When WSTe (C2/m) is calculated with r²SCAN+rVV10, the avg. 1NN shell distance (W site) is 2.424 Å.